Calculated properties

Zn2InAl2 in I4/mmm, no. 139, (100)-oriented surface, 4.0 Å thick film
functional: BEEF-vdW
remark: doubtful
density of states within about 0.2 eV of the Fermi level: 0.738 states/eV per atom